First-principles data

| Formula | Space group | Case | Method | Remark | Result |
|---|---|---|---|---|---|
| transition state in the aqueous cleavage of the Si-Si bond of SiH3-SiH3 (a cluster model of silicon) by water | - | no further explicit waters, etchant at 1 mol/L, direct path with no adduct; at this point: Si-O forms, Si-Si breaks and H transfer | B3LYP-D4/C-PCM | - | Si–Si distance to the leaving group 2.988 Å; magnitude of the imaginary frequency ν‡ 309 1/cm; silicon–oxygen separation along the forming bond 1.804 Å; angle θ between the incipient bond and the bond to the leaving group (LG) 76 degrees |
| a-InGaZnO (In:Ga:Zn = 3:2:1) | - | Ga atom (bonded to 4 O; 3.98 Å from the defect) at an O vacancy holding one H (charge +1; as H on metal; the missing O was bonded to 1 In, 1 Ga and 1 Zn; nearest metals Ga at 1.8 Å, In at 2.1 Å, Zn at 2.3 Å, Ga at 3.1 Å and In at 3.7 Å) | HSE06 on r²SCAN geometries | such values missed their lab check; a learned potential made the glass | ⁷¹Ga quadrupole coupling constant (C_Q) -18.8 MHz |
| C vacancy with added 3 H near the interface of SiO2 on the polar faces of 4H-SiC | - | 3.8 Å into the 4H-SiC from interface 1, the Si face, (0001), of 4H-SiC against SiO2 | HISS | one site in one model; one charge is only metastable; the same calculation in HSE06 missed its lab check | +2/+1 CTL referenced to the 4H-SiC VBM -0.96 eV |
| O vacancy near the interface of HfO2/SiO2 on Si(001) (model 2) | - | 3.7 Å into the amorphous HfO2 from interface 3, the second interface of SiO2 with HfO2, at a site bonded to 3 Hf, Fermi level at the VBM of Si, against O2 molecules | r2SCAN | one site in one model; a lower structure may be missing; not checked against measurements | formation energy (q = +2) 4.48 eV |
| bcc Mo bicrystal with In at its Σ3 (110) twist boundary | - | one solute atom per 0.84 nm² | PBEsol | only its sign in r2SCAN was checked against measurements | Rice-Wang change in work of separation per solute atom, solute left in its as-cleaved position (negative if embrittling) -2.06 eV |
| amorphous In-Zn-O with In:Zn = 1:2 | - | O atom (bonded to 2 In and 3 Zn at 2.11 to 2.21 Å), defect-free, quenched sample 3 | r²SCAN with semicore states | such values missed their lab check; a learned potential made the glass | ¹⁷O quadrupolar coupling constant C_Q -1.68 MHz |
| amorphous In-Ga-Zn oxide (In:Ga:Zn = 1:4:1) | - | Ga atom (bonded to 4 O at 1.82 to 1.94 Å), defect-free, quenched sample 8 | LAK on r²SCAN geometries | such values missed their lab check; a learned potential made the glass | ⁷¹Ga quadrupole coupling constant (C_Q) 21.4 MHz |
| amorphous In-Zn-O with In:Zn = 2:1 | - | In atom (bonded to 5 O; 3.75 Å from the defect) at an O vacancy holding one H (charge +1; as H on metal; the missing O was bonded to 4 In and 1 Zn; nearest metals Zn at 2.1 Å, In at 2.3 Å, In at 2.3 Å, In at 2.5 Å and In at 2.7 Å) | r2SCAN | not checked against measurements; a learned potential made the glass; without the cell's charged background, about 0.2 eV higher per unit of positive charge; with the core hole its sign may differ | initial-state ΔBE(In 1s) vs. the In mean in the defect-free film 0.05 eV; ΔE_B(In 1s, initial state) with respect to the same site in the defect-free cell 0.01 eV |
| tetragonal (P42/nmc) Hf0.5Zr0.5O2 with Y on 3.12% of the cation sites and F on 1.56% of the anion sites | - | stress-free, one quasi-random Zr16Hf15YO63F cell | r²SCAN+rVV10 | not checked against measurements | calculated bandgap energy (counting any defect levels) 4.78 eV |
| the reaction Ru(cymene)(tmm)* + O* → Ru(cyclo[C(C(CH3)2)CHCHC(CH3)CHCH])(tmm)* + OH* on Ru(0001) precovered with 5.0 O per nm² | - | 1.59 nm² cell, cymene: p-cymene, tmm: trimethylenemethane | harmonic transition-state theory on optB88-vdW//rev-vdW-DF2 | the same calculation in rev-vdW-DF2 missed its lab check on clean surfaces' barriers; may be too fast, as any rise to the separated fragments isn't counted | common logarithm of the rate constant of the forward reaction in s⁻¹ per site, at 200 °C and unit coverages 0.9; common logarithm of the rate constant of the forward reaction in s⁻¹ per site, at 300 °C and unit coverages 3.3; common logarithm of the rate constant of the forward reaction in s⁻¹ per site, at 400 °C and unit coverages 5.0 |
| bare Ti(0001) | - | ordered monolayer of the phosphonic acid C4H11O3P (R-PO(OH)2 → RPO3H* + ½ H2, R = butyl), 3.85 molecules per nm², 2 per cell | BEEF-vdW on rev-vdW-DF2 geometries | not checked against measurements; r2SCAN+rVV10's magnetism here may be an artefact | φ (uncoated substrate) 4.53 eV |
| monoclinic HfO2 | P21/c | interstitial Ir, charge 0, spin 1/2, about C1 symmetry, nucleus: O with 1 Ir at 2.08 Å and 3 Hf at 2.14 to 2.16 Å, 2.08 Å from the atom with the most spin | PBEsol on HSE06 geometries | this charge is never the stable one | ¹⁷O isotropic hyperfine coupling constant -4.54 MHz; A_dip(¹⁷O) (A∥ = A_iso + 2A_dip) -2.73 MHz; ¹⁷O NQCC -4.26 MHz; spin-up minus spin-down electron count in the atom's Voronoi cell 0.021 electrons |
| oxidation reaction of GeH3-SiH3 (cluster representation of SiGe) at its Ge–Si bond with the aqueous H2O2/F⁻ system | - | 3 further explicit waters, etchant at 1 mol/L, its parts already together, multistep oxidation | ωB97M-V/SMD//B3LYP-D4 | this method missed its lab check | reactant-complex free energy at 25 °C, referenced to the free reactants 24.5 kJ/mol; free energy of the Si–F bond-forming transition state TS1 relative to the isolated reactants at 25 °C 48.6 kJ/mol; ΔG(IM1) vs. separated reactants (bond intact, 25 °C) 40.6 kJ/mol; G(INT2) − G(separated reactants) at 25 °C (bond cleaved, no new bond in its place) 50.9 kJ/mol; ΔG_IM3 relative to the separated reactants, broken bond left unreplaced, 25 °C 48.3 kJ/mol; Gibbs energy of the fourth transition state relative to the separated reactants (Ge-O forms and O-O breaks, 25 °C) 96.5 kJ/mol |
| Si0.5Ge0.5(100) with every Si–Ge dimer saturated by OH (on Si) and H (on Ge), adjacent dimers in a row oppositely oriented | - | C atom (in C2H5; bonded to 2 H and C, and to Si of the surface) of reacted AlEt3 (split into C4H11AlO (with OH from the slab, with no bond to the surface) and C2H5 (on Si)), coverage 0.82 per nm² | HSE06 ΔSCF on r²SCAN+rVV10 geometries | its lab check passed, but had no case like this; one random arrangement of the alloy; other products may be lower | C 1s binding energy (referenced to the vacuum level of the adsorbate-free surface, calibrated to one measured line) 288.83 eV |
| MoN | No. 62 | C trapped at a vacancy of Mo, C next to 1 N, host N displaced off the lattice sites, including the vacancy's formation, C taken from CH4 with release of H2, removed Mo referred to the pure element | PBEsol on rescaled r²SCAN geometries | not checked against measurements; the defect's cell may have distorted, which slightly raises its energy | dissolution energy neglecting zero-point vibrations 5.35 eV; heat of solution with the ZPE correction calculated in r2SCAN 4.83 eV |
| amorphous InGaZnO4 with a surface OH density of 6.9 nm⁻² | - | band of the O-H stretch of OH bonded to two Zn (one mode per cell) at the reacting site after the step O-H* + O-SiH2(NHtBu)* → (O)2SiH2* + tBuNH2 (earlier: SiH2(NHtBu)2 binds at O-H and loses NHtBu as tBuNH2), 1.2 nm² cell | rev-vdW-DF2 | one small patch, and a learned potential made the glass; the product may have lower forms | avg. bond length (stretching bonds) 0.975 Å |
| monoclinic ZrO2 | - | C–Mg complex (C_O–Mg_Zr), charge 0, spin 1, on the O site with 3 Zr at a mean 2.09 Å, about C1 symmetry, nucleus: Mg with 6 O at 2.00 to 2.34 Å and 1 C at 2.40 Å, part of the defect, 2.4 Å from the atom with the most spin | r²SCAN on HSE06 geometries | the sign means little, as η is near 1 | ²⁵Mg NQCC -3.84 MHz |
| Si(100)-(2×1)-H phase with all dimers doubly occupied as H–Si–Si–H | - | band of the N-C stretch of CH2 bonded to C and N (mixed with the C-C stretch of CH3 bonded to C; the lower in wavenumber of 2 such; one mode per cell) at the reacting site after the step Si-H* + Hf(NEt2)4 → Si-Hf(NEt2)3* + HNEt2, 1.2 nm² cell | r²SCAN+rVV10 | the product may have lower forms | avg. bond length (stretching bonds) 1.460 Å; bond-parallel Cartesian force constant k_∥ between the two bonded atoms 17.4 eV/Å²; relative weight of the specified vibration in the band 34 % |
| wurtzite ZnO(10-10) face after fluorination to 11.9 F atoms per nm² | - | Si atom (in H2ISi; bonded to 2 H and I, and to F of the surface) of reacted SiH2I2 (split into FH2ISi (with F from the slab, with no bond to the surface) and I (on Zn)), coverage 0.75 per nm² | PBEsol ΔSCF on r²SCAN+rVV10 geometries | not checked against measurements; the surface is metastable, as it has a lower form; other products may be lower | Si 2p3/2 core-level shift (CLS) referenced to Si with 2 H and 2 I neighbors in the free SiH2I2 molecule 0.21 eV |
| Ga2O3 in the amorphous state | - | Ga atom (bonded to 4 O; to 5 O without the defect; 2.38 Å from the defect) at an O vacancy (charge +2; the missing O was bonded to 3 Ga; nearest metals Ga at 1.9 Å, Ga at 2.4 Å, Ga at 2.7 Å, Ga at 3.0 Å and Ga at 3.2 Å) | r2SCAN | not checked against measurements; a learned potential made the glass; without the cell's charged background, about 0.2 eV higher per unit of positive charge; with the core hole its sign may differ | initial-state ΔBE(Ga 1s) vs. the Ga mean in the defect-free film 0.40 eV; ΔE_B(Ga 1s, initial state) with respect to the same site in the defect-free cell 0.37 eV |
| amorphous In-Zn-O with In:Zn = 1:5 | - | O atom (bonded to 1 In and 2 Zn; to 4 Zn without the defect; 1.76 Å from the defect) at an O vacancy (charge +2; the missing O was bonded to 2 In and 2 Zn; nearest metals In at 2.2 Å, Zn at 2.2 Å, In at 2.4 Å, Zn at 2.5 Å and Zn at 3.2 Å) | LAK on r²SCAN geometries | such values missed their lab check; a learned potential made the glass; the structure isn't a minimum in HSE06; the sign means little, as η is near 1 | ¹⁷O quadrupolar coupling constant C_Q 2.89 MHz |
| (0001) face of beta-Si3N4 bearing 6.0 fluorine atoms and 6.0 NH groups per square nanometer | - | etch step (*N)2(*NH)SiF + H2O(g) → (*N)(*NH)SiF(OH) + *NH (H2O breaking the Si-N back bond (to *N)), 1.50 nm² cell | r²SCAN+rVV10 | - | out-of-plane dipole change per cell with the reaction products still adsorbed (relative to the surface before reaction, positive outwards) 0.08 e Å |
| Sb-site-doped InSb (F-43m) with 2.3×10²⁰ Bi atoms per cm³ (1.56% of that sublattice) | - | periodic array of neutral dopants, at the undoped r2SCAN+rVV10 lattice, no spin-orbit coupling | r2SCAN | the same calculation in HSE06 missed its lab check | calculated E_g(doped) − E_g(undoped), taken between host-like band edges -0.021 eV |
| O adsorbed on clean GaAs(110), coverage 2.2 nm⁻² | - | reaction H2O(g) → O(surface) + H2(g), 1.35 nm² cell | (RPA+rSE)@PBEsol//r²SCAN+rVV10 | r2SCAN+rVV10 missed its lab check on metals; a rebuilt layer, which a real surface needn't reach | mean differential reaction energy over the range from zero to this coverage -0.37 eV |
| wurtzite AlN | - | Mg–H complex (Mg_Al–H_i), charge -1, spin 1/2, about Cs symmetry, nucleus: Al with 4 N at 1.87 to 1.92 Å and 1 H at 1.97 Å, 1.97 Å from the atom with the most spin, mean of 2 alike | DD-PBE0 on HSE06 geometries | this charge is never the stable one; the isotropic part lacks core polarization | ²⁷Al Fermi contact coupling A_iso -13.1 MHz; ²⁷Al dipolar hyperfine coupling b (A_∥ = a_iso + 2b) 1.40 MHz |
| PF3 on δ-Ni2Si(100) in the b < a < c setting, Ni-terminated, precovered with Si (15.3 nm⁻²) | - | 1.05 nm² cell | r²SCAN+rVV10//rev-vdW-DF2 | the same calculation in rev-vdW-DF2 missed its lab check on clean surfaces; it binds differently on the clean surface | change in adsorption energy relative to the clean surface (positive = weaker binding) 1.62 eV |
| HfN | Fm-3m | dissolved Mg, rich limits set by the pure elements or spontaneous vacancies, ignoring other compounds | PBEsol on r²SCAN geometries | the same calculation in r2SCAN missed its lab check | Q (V_Hf mechanism, equilibrium, Hf-rich, from the most stable site) 6.42 eV; activation energy for Hf-vacancy-mediated diffusion at equilibrium under N-rich conditions, referenced to the most stable site 4.52 eV |
| the aqueous cleavage of the Si-O bond of SiH(SiH3)2-OH (a cluster model of silicon) by F⁻ | - | 3 further explicit waters, etchant at 1 mol/L, associative path | ωB97M-V/SMD//B3LYP-D4 | this method missed its lab check; rough, as its top isn't a saddle | in vacuo electronic energy contribution to the free energy of activation at 25 °C -10.2 kJ/mol; implicit solvation contribution to the free energy barrier at 25 °C 33.9 kJ/mol; ΔZPE‡ at 25 °C 7.3 kJ/mol; thermal correction to ΔH‡ at 25 °C (ZPE not included) -2.5 kJ/mol |
| diamond-cubic Ge | Fd-3m | interstitial Cr, at the measured lattice, charge +1, spin 5/2, about Td symmetry, nucleus: Cr with 10 Ge at 2.57 to 2.86 Å, part of the defect and with the most spin | r²SCAN on HSE06 geometries | - | spin-up minus spin-down electron count in the atom's Voronoi cell 4.085 electrons |
| solid Cr(C7H5N)2 (C7H5N has SMILES N#Cc1ccccc1) | - | molecular crystal, space group P21/c, 4 formula units per primitive cell | rev-vdW-DF2 | - | mass density 1.664 g/cc; unique-axis lattice constant 12.048 Å; lowest zone-center optical phonon frequency 31 1/cm |
| Pt | No. 225 | Ag on Pt's site at the 1/2⟨110⟩ edge dislocation, Burgers vector 1/2⟨110⟩, line along ⟨112⟩, glide plane (111), one defect per 9.6 Å of line | r²SCAN on PBEsol geometries | this method missed its lab check in other metals | defect–dislocation interaction energy, with attraction counted as positive 0.28 eV |
| interstitial hydrogen in amorphous indium tin oxide (In:Sn = 9:1) | - | - | HISS | a learned potential made the glass; not checked against measurements; some of its traps are shallow in r2SCAN, and may ionise in a larger cell | spread (1σ) of the +1/-1 defect transition level over sites 0.30 eV; std. dev. of ε(+1/-1) across sites, each charge state taken after any hop to lower energy 0.30 eV |